First-principles data

Within HSE06, Pr2Hf2O5S2 in I4/mmm is found to have a max. atomic spin moment ms of 1.902 μ_B.

Within HSE06, MgSnAs2O8 in C2/m is found to have an average of the 4 shortest interatomic distances from the As site of 1.693 angstrom.

PbGe3O8 in C2/m (+0.8% [010] uniaxial strain) was studied in PBEsol, where its strain energy equals 0.631 meV/atom and its uniaxial stress (tension positive) equals 2.479 GPa.

Within LDA+U, KLuTe4 in P4/nbm is found to have an atomic volume of 30.8 A^3/atom.

Within HSE06, CaPtSi3 in Cmmm is found to have a calculated band gap of 0.00 eV. Experimentally, CaPtSi3 (BaNiSn3 type) has a band gap of 0 eV (a metal, no gap).

CsNaZnS2 in C2/c (+3% strain along the [100] axis, no transverse cell relaxation) was studied in PBEsol, where its effective mass of electrons equals 0.25 m_e.

Within LDA (VWN), IrAg7 in Fm-3m is found to have an electronic DOS in a window of about ±0.2 eV centered on the Fermi energy of 0.419 states/eV per atom.

Within HSE06, Pd8Sn3 in C2/m (+4.5% strain along the [100] axis, no transverse cell relaxation) is found to have a calculated band gap of 0.00 eV.